Relaxed structures from a DFT study of interstitial F at the C core of the 30° Shockley partial in SiC (F-43m)

They can include metastable forms and reference structures, such as a clean host or a free molecule. Learned potentials proposed many of the starting structures, and made any amorphous part.

The defect in the dipole's cell (C288FSi288, charge -1), relaxed in r2SCAN:
577
Lattice="16.4965 -15.1155 0.7512 15.6266 15.1155 -0.6638 0 0 12.3218" pbc="T T T"
C 9.608 7.23 -0.273
Si 20.341 5.349 -0.165
C 20.322 7.226 -0.17
Si 11.404 7.852 -0.189
Si 22.093 7.864 -0.226
C 11.423 9.748 -0.167
C 16.856 2.198 -0.055
Si 13.27 2.821 -0.092
Si 18.618 2.832 -0.079
C 13.224 4.71 -0.142
C 18.573 4.715 -0.123
Si 15.003 5.337 -0.121
C 14.987 7.224 -0.131
Si 16.767 7.852 -0.126
C 16.771 9.737 -0.101
Si 13.219 10.371 -0.106
Si 18.55 10.365 -0.12
C 18.567 12.248 -0.065
Si 11.646 0.295 0.026
Si 16.937 0.312 0.03
C 13.266 12.262 -0.034
Si 15.066 12.899 -0.014
C 9.954 -0.364 0.084
Si 9.985 -2.241 0.222
Si 20.633 -2.187 0.179
C 22.52 -5.332 0.318
C 24.321 -2.759 0.334
Si 8.254 -4.812 0.368
Si 24.315 -4.682 0.388
C 8.273 -2.997 0.369
C 6.463 -5.391 0.456
Si 4.706 -2.228 0.556
Si 26.149 -2.173 0.654
C 4.723 -0.335 0.683
Si 3.042 0.318 0.754
C 31.675 -0.321 0.85
Si 29.925 0.318 0.9
C 3.233 2.211 0.916
C 26.303 -0.285 0.956
Si 5.061 2.813 0.972
Si 26.523 2.895 1.138
C 5.098 4.712 1.058
C 26.545 4.766 1.169
Si 6.904 5.316 1.188
Si 8.708 7.871 1.241
C 7.36 -0.518 1.305
C 8.783 2.141 1.317
C 24.751 2.349 1.258
C 10.524 4.699 1.327
Si 22.995 5.39 1.288
C 22.984 7.255 1.296
Si 10.562 2.802 1.381
Si 21.272 2.847 1.402
C 15.904 4.711 1.427
C 21.236 4.729 1.366
Si 12.312 5.331 1.38
Si 17.677 5.34 1.417
C 12.304 7.224 1.365
C 17.658 7.223 1.409
Si 14.092 7.851 1.406
Si 19.433 7.852 1.381
C 14.105 9.741 1.434
C 19.43 9.73 1.403
C 23.088 -0.308 1.491
C 14.183 2.195 1.472
C 19.517 2.206 1.466
Si 15.951 2.825 1.473
Si 15.892 10.37 1.45
C 15.931 12.26 1.513
Si 17.719 12.897 1.502
C 12.523 -0.325 1.609
C 17.848 -0.317 1.582
Si 9.001 0.258 1.556
Si 14.275 0.309 1.577
Si 19.601 0.321 1.551
Si 24.728 0.53 1.594
C 14.399 -12.901 1.695
Si 16.184 -12.272 1.674
C 16.23 -10.381 1.732
Si 18.019 -9.755 1.743
Si 16.221 -4.718 1.737
C 16.175 -2.834 1.686
Si 12.607 -2.209 1.701
Si 17.943 -2.202 1.683
Si 12.691 -9.736 1.78
C 12.692 -7.856 1.796
C 18.032 -7.863 1.765
Si 14.466 -7.23 1.765
Si 19.821 -7.239 1.8
C 14.448 -5.347 1.751
C 19.812 -5.346 1.78
Si 10.888 -4.733 1.813
Si 21.598 -4.712 1.829
C 10.857 -2.855 1.774
C 21.557 -2.822 1.764
Si 23.334 -2.158 1.786
C 23.415 -7.885 1.919
Si 9.137 -7.248 1.896
C 9.127 -5.385 1.908
Si 7.362 -2.312 1.858
C 25.22 -5.33 1.965
Si 5.576 -4.762 2.013
C 5.587 -2.896 2.045
Si 27.025 -4.727 2.113
Si 5.791 0.265 2.136
C 27.065 -2.833 2.19
Si 28.883 -2.216 2.265
C 2.179 -0.325 2.287
Si 0.438 0.315 2.333
C 29.027 -0.321 2.419
Si 27.295 0.325 2.506
C 5.986 2.151 2.508
C 27.377 2.226 2.647
Si 25.662 5.386 2.733
Si 7.816 2.737 2.78
Si 23.891 2.949 2.827
C 7.812 4.662 2.766
C 23.877 4.801 2.817
Si 9.605 5.316 2.84
C 9.608 7.227 2.808
C 22.164 2.226 2.942
C 13.22 4.706 2.939
Si 20.343 5.351 2.914
C 14.987 7.224 2.949
C 20.324 7.23 2.91
Si 11.403 7.853 2.892
Si 22.095 7.869 2.854
C 11.42 9.751 2.914
Si 22.224 0.334 3.042
C 11.484 2.182 2.966
C 16.858 2.198 3.024
Si 13.264 2.817 2.99
Si 18.619 2.833 3
C 18.575 4.716 2.957
Si 15.001 5.335 2.96
Si 16.769 7.852 2.954
C 16.777 9.74 2.979
Si 13.216 10.371 2.977
Si 18.559 10.369 2.961
C 13.258 12.264 3.049
C 18.597 12.258 3.013
C 15.194 -0.32 3.123
C 20.488 -0.309 3.119
Si 11.585 0.298 3.125
Si 16.945 0.312 3.107
Si 15.057 12.898 3.068
C 17.056 -12.903 3.204
Si 18.856 -12.276 3.215
C 13.514 -2.841 3.241
C 18.856 -2.831 3.248
Si 15.272 -2.205 3.213
C 9.8 -0.347 3.204
Si 13.528 -12.265 3.254
C 13.567 -10.375 3.304
C 18.904 -10.383 3.284
Si 20.703 -9.766 3.339
Si 15.347 -9.749 3.281
C 15.355 -7.86 3.301
Si 11.803 -7.234 3.349
Si 17.137 -7.234 3.301
C 11.788 -5.359 3.339
C 17.122 -5.346 3.286
Si 13.553 -4.722 3.291
Si 18.902 -4.719 3.303
Si 9.947 -2.222 3.308
Si 20.629 -2.193 3.264
C 10.034 -7.868 3.41
C 20.721 -7.865 3.355
Si 22.517 -7.241 3.431
C 22.522 -5.329 3.398
C 24.331 -2.749 3.411
C 6.457 -5.376 3.537
Si 8.223 -4.741 3.454
Si 24.318 -4.678 3.467
C 8.188 -2.837 3.454
Si 4.766 -2.241 3.631
Si 26.179 -2.185 3.732
C 4.932 -0.349 3.729
Si 3.142 0.302 3.816
C 31.651 -0.322 3.936
C 26.418 -0.317 4.049
Si 29.905 0.318 3.991
Si 24.773 0.529 3.958
C 3.257 2.199 3.991
Si 5.075 2.804 4.051
C 5.103 4.708 4.131
Si 26.537 2.903 4.224
C 24.781 2.343 4.344
C 26.551 4.771 4.252
Si 6.907 5.313 4.267
Si 8.708 7.871 4.321
C 8.753 2.125 4.415
C 10.518 4.691 4.411
C 21.235 4.731 4.447
Si 22.993 5.393 4.375
C 12.302 7.222 4.445
C 22.983 7.257 4.378
C 14.185 2.195 4.549
C 19.514 2.207 4.546
Si 10.551 2.791 4.471
Si 21.268 2.849 4.485
C 15.905 4.711 4.507
Si 12.309 5.327 4.462
Si 17.678 5.34 4.497
C 17.658 7.223 4.49
Si 14.092 7.85 4.486
Si 19.433 7.851 4.462
C 14.106 9.74 4.513
C 19.428 9.728 4.486
Si 15.894 10.37 4.529
C 23.197 -0.272 4.597
Si 14.286 0.308 4.641
Si 19.59 0.322 4.64
Si 15.953 2.825 4.552
C 15.934 12.26 4.587
Si 17.724 12.898 4.575
C 12.54 -0.328 4.66
C 17.84 -0.317 4.666
C 14.392 -12.901 4.776
Si 16.179 -12.27 4.755
C 16.228 -10.379 4.813
Si 18.017 -9.752 4.824
C 18.032 -7.86 4.845
Si 14.466 -7.229 4.847
C 14.448 -5.347 4.834
Si 16.22 -4.718 4.819
C 10.861 -2.861 4.83
C 16.174 -2.834 4.768
C 21.574 -2.808 4.843
Si 12.611 -2.212 4.769
Si 17.94 -2.202 4.765
Si 8.933 0.253 4.804
Si 12.694 -9.733 4.862
C 12.693 -7.854 4.88
Si 19.821 -7.235 4.88
C 19.815 -5.34 4.86
Si 10.891 -4.738 4.881
Si 21.604 -4.704 4.909
Si 23.363 -2.14 4.873
C 23.416 -7.887 4.998
Si 9.138 -7.25 4.959
C 9.13 -5.389 4.956
C 25.218 -5.33 5.045
Si 5.574 -4.766 5.104
Si 7.341 -2.306 5.09
Si 27.023 -4.728 5.198
C 5.577 -2.903 5.154
C 27.06 -2.834 5.283
C 2.2 -0.322 5.332
Si 28.876 -2.21 5.354
Si 0.451 0.315 5.39
Si 5.719 0.282 5.38
C 29.002 -0.315 5.521
C 7.348 -0.505 5.644
Si 27.249 0.337 5.606
C 5.957 2.174 5.605
C 27.377 2.231 5.734
C 7.808 4.67 5.848
Si 25.657 5.39 5.814
Si 7.799 2.749 5.877
Si 23.896 2.909 5.896
C 23.881 4.78 5.892
Si 9.604 5.318 5.923
C 9.608 7.229 5.888
Si 22.093 7.864 5.936
C 11.502 2.186 6.045
C 22.161 2.227 6.017
C 13.225 4.711 6.019
C 18.574 4.715 6.038
Si 15.004 5.338 6.04
Si 20.342 5.35 5.996
C 14.988 7.225 6.03
C 20.323 7.227 5.991
Si 11.404 7.852 5.973
Si 16.768 7.852 6.035
C 11.423 9.748 5.994
Si 18.551 10.367 6.042
Si 22.258 0.345 6.105
C 16.856 2.198 6.106
Si 13.272 2.824 6.069
Si 18.618 2.832 6.081
C 16.773 9.738 6.06
Si 13.219 10.371 6.056
C 18.571 12.249 6.095
C 13.266 12.262 6.126
Si 15.067 12.899 6.146
C 15.182 -0.319 6.206
C 20.504 -0.302 6.182
Si 11.671 0.299 6.195
Si 16.939 0.312 6.19
C 17.059 -12.903 6.277
Si 13.527 -12.265 6.338
Si 18.86 -12.278 6.291
C 13.505 -2.836 6.322
C 18.859 -2.829 6.326
Si 15.267 -2.203 6.294
Si 20.633 -2.187 6.34
C 9.983 -0.362 6.256
C 13.568 -10.376 6.386
C 18.906 -10.383 6.359
Si 20.705 -9.767 6.415
Si 15.347 -9.749 6.363
C 15.356 -7.86 6.382
C 20.721 -7.866 6.432
Si 11.799 -7.23 6.43
Si 17.137 -7.234 6.382
C 11.78 -5.352 6.421
C 17.123 -5.345 6.367
Si 13.548 -4.719 6.372
Si 18.904 -4.717 6.383
Si 9.99 -2.249 6.383
C 10.025 -7.853 6.493
Si 22.516 -7.242 6.51
C 22.52 -5.331 6.478
Si 8.255 -4.813 6.528
Si 24.315 -4.681 6.549
C 8.277 -2.998 6.515
C 24.321 -2.759 6.495
C 6.464 -5.39 6.617
Si 4.711 -2.22 6.718
Si 26.149 -2.173 6.815
C 4.748 -0.334 6.844
Si 3.063 0.317 6.918
C 31.677 -0.321 7.008
C 26.302 -0.285 7.117
Si 29.927 0.318 7.06
C 3.233 2.212 7.076
Si 5.058 2.818 7.139
C 5.096 4.719 7.214
C 7.38 -0.5 7.309
Si 26.523 2.896 7.299
C 26.546 4.767 7.331
Si 6.904 5.318 7.35
C 24.752 2.349 7.419
Si 22.996 5.392 7.449
Si 8.708 7.872 7.402
C 8.787 2.141 7.483
Si 10.565 2.803 7.549
C 10.527 4.701 7.489
C 21.237 4.731 7.527
Si 12.313 5.332 7.543
C 12.305 7.226 7.526
C 22.985 7.258 7.458
Si 19.435 7.856 7.542
C 14.185 2.197 7.633
C 19.517 2.207 7.627
Si 15.953 2.827 7.634
Si 21.272 2.848 7.563
C 15.906 4.713 7.588
Si 17.679 5.342 7.578
C 17.66 7.225 7.57
Si 14.093 7.852 7.567
C 14.106 9.742 7.595
C 19.433 9.734 7.564
Si 15.893 10.371 7.611
C 17.848 -0.316 7.743
C 23.088 -0.308 7.652
Si 9.005 0.254 7.724
Si 14.286 0.31 7.738
Si 19.601 0.322 7.712
C 15.931 12.26 7.673
Si 17.72 12.898 7.662
Si 16.185 -12.272 7.834
C 16.175 -2.833 7.847
Si 17.943 -2.201 7.844
C 12.54 -0.324 7.769
Si 24.728 0.53 7.755
C 14.399 -12.901 7.855
C 16.231 -10.381 7.892
Si 18.019 -9.755 7.904
Si 12.691 -9.735 7.941
C 18.032 -7.863 7.925
Si 14.466 -7.23 7.926
C 14.448 -5.347 7.912
C 19.811 -5.345 7.941
Si 16.221 -4.718 7.898
C 10.86 -2.854 7.934
C 21.557 -2.821 7.925
Si 12.611 -2.207 7.861
Si 23.334 -2.158 7.946
C 12.692 -7.856 7.958
Si 19.821 -7.238 7.961
Si 10.889 -4.73 7.974
Si 21.598 -4.712 7.99
Si 7.366 -2.282 7.99
C 23.415 -7.883 8.078
Si 9.137 -7.242 8.06
C 9.127 -5.376 8.072
C 25.22 -5.329 8.125
Si 5.58 -4.751 8.175
C 5.593 -2.883 8.206
Si 27.026 -4.726 8.274
Si 5.882 0.268 8.327
C 27.065 -2.833 8.35
Si 28.883 -2.215 8.426
C 2.179 -0.325 8.442
Si 0.439 0.316 8.489
C 29.028 -0.321 8.579
Si 27.296 0.325 8.667
C 5.98 2.174 8.653
C 27.377 2.226 8.808
Si 7.818 2.746 8.949
C 7.815 4.672 8.924
Si 25.662 5.389 8.894
Si 23.891 2.95 8.988
C 23.877 4.802 8.978
Si 9.607 5.32 9.002
C 9.609 7.231 8.969
Si 22.097 7.876 9.015
C 11.491 2.186 9.129
C 22.164 2.227 9.103
C 13.223 4.709 9.099
C 18.576 4.718 9.118
Si 15.003 5.337 9.121
Si 20.344 5.354 9.075
C 14.989 7.225 9.11
C 20.326 7.234 9.071
Si 11.404 7.855 9.053
Si 16.77 7.854 9.115
C 16.777 9.741 9.14
C 11.421 9.752 9.075
Si 13.216 10.372 9.137
Si 18.559 10.371 9.122
Si 22.224 0.334 9.203
C 16.859 2.2 9.185
Si 13.266 2.819 9.152
Si 18.62 2.834 9.161
C 13.258 12.264 9.21
C 18.595 12.257 9.173
Si 15.057 12.899 9.228
C 15.196 -0.319 9.287
C 20.487 -0.308 9.28
Si 11.598 0.298 9.286
Si 16.946 0.313 9.27
C 17.055 -12.903 9.364
Si 13.529 -12.265 9.415
Si 18.856 -12.277 9.376
C 18.904 -10.382 9.444
Si 15.348 -9.749 9.442
C 17.122 -5.346 9.447
C 13.514 -2.839 9.403
C 18.855 -2.831 9.409
Si 15.272 -2.204 9.375
Si 20.629 -2.193 9.425
C 9.847 -0.342 9.355
C 13.567 -10.375 9.465
Si 20.704 -9.765 9.498
C 15.356 -7.86 9.462
C 20.721 -7.864 9.515
Si 11.803 -7.232 9.51
Si 17.137 -7.234 9.462
C 11.788 -5.357 9.5
Si 13.553 -4.72 9.453
Si 18.902 -4.719 9.464
Si 9.954 -2.203 9.47
C 10.033 -7.864 9.572
Si 22.517 -7.24 9.591
C 22.522 -5.328 9.558
Si 8.221 -4.716 9.617
Si 24.318 -4.678 9.628
C 8.184 -2.799 9.616
C 24.331 -2.748 9.572
C 6.459 -5.367 9.698
F 7.379 0.133 9.652
Si 4.761 -2.227 9.792
Si 26.179 -2.185 9.893
C 4.891 -0.345 9.896
Si 3.133 0.299 9.977
C 31.65 -0.322 10.095
Si 24.774 0.529 10.12
C 26.418 -0.317 10.209
Si 29.905 0.318 10.151
C 3.252 2.2 10.151
Si 5.074 2.802 10.203
C 5.103 4.709 10.291
Si 26.538 2.903 10.384
C 26.551 4.771 10.412
Si 6.907 5.316 10.425
C 24.781 2.343 10.505
Si 22.993 5.395 10.536
C 22.984 7.26 10.538
Si 8.708 7.872 10.481
C 8.77 2.152 10.584
Si 10.551 2.794 10.637
Si 21.268 2.849 10.646
C 10.523 4.697 10.571
C 21.235 4.732 10.607
Si 12.31 5.33 10.622
C 12.304 7.224 10.606
Si 14.092 7.851 10.647
Si 19.433 7.853 10.623
C 19.429 9.73 10.647
C 14.187 2.196 10.711
C 19.514 2.207 10.707
Si 15.953 2.826 10.713
C 15.906 4.712 10.668
Si 17.679 5.341 10.658
C 17.659 7.224 10.65
C 14.106 9.741 10.674
Si 15.893 10.37 10.689
C 15.932 12.259 10.748
Si 17.721 12.898 10.735
C 12.542 -0.327 10.826
C 17.84 -0.317 10.828
C 23.197 -0.272 10.758
Si 14.285 0.309 10.805
Si 19.59 0.322 10.802
C 14.392 -12.901 10.937
Si 16.18 -12.27 10.915
C 16.174 -2.833 10.93
Si 12.61 -2.209 10.931
Si 17.94 -2.202 10.926
Si 8.822 0.249 10.913
C 16.228 -10.379 10.973
Si 18.017 -9.752 10.984
Si 12.695 -9.733 11.022
C 12.694 -7.854 11.04
C 18.032 -7.86 11.006
Si 14.467 -7.229 11.008
Si 19.822 -7.236 11.042
C 14.448 -5.346 10.995
C 19.816 -5.341 11.022
Si 10.89 -4.732 11.042
Si 16.22 -4.718 10.98
C 10.86 -2.858 10.993
C 21.574 -2.808 11.005
Si 23.363 -2.14 11.034
Si 9.137 -7.244 11.119
C 9.127 -5.379 11.116
Si 21.605 -4.704 11.07
C 23.416 -7.884 11.158
C 25.218 -5.329 11.206
Si 5.575 -4.759 11.264
C 5.574 -2.896 11.315
Si 7.333 -2.274 11.285
Si 27.024 -4.727 11.359
C 27.06 -2.833 11.444
Si 28.877 -2.209 11.515
C 2.186 -0.322 11.495
Si 5.713 0.278 11.541
Si 0.443 0.315 11.552
C 29.003 -0.315 11.682
Si 27.249 0.337 11.767
C 5.953 2.175 11.762
C 27.377 2.231 11.894
C 7.316 -0.489 11.972
Si 7.803 2.752 12.029
C 7.806 4.674 12.009
Si 25.657 5.39 11.973
Si 23.896 2.909 12.056
C 23.881 4.78 12.052
Si 9.603 5.319 12.081
C 11.503 2.185 12.206
C 22.161 2.227 12.178
C 20.504 -0.303 12.343
Si 22.258 0.345 12.265
C 17.058 -12.903 12.439
Si 18.86 -12.277 12.449
C 15.18 -0.319 12.371
Si 13.527 -12.265 12.499
C 13.568 -10.376 12.547
C 18.906 -10.383 12.52
Si 15.348 -9.749 12.524
C 15.357 -7.861 12.543
Si 17.138 -7.234 12.543
C 17.123 -5.346 12.528
Si 13.548 -4.719 12.533
Si 18.904 -4.717 12.544
C 13.504 -2.836 12.485
C 18.859 -2.829 12.487
Si 15.266 -2.204 12.456
Si 20.706 -9.77 12.575
C 20.722 -7.868 12.595
Si 11.799 -7.229 12.591
C 11.779 -5.352 12.581
C 10.025 -7.853 12.651
Si 22.516 -7.243 12.671
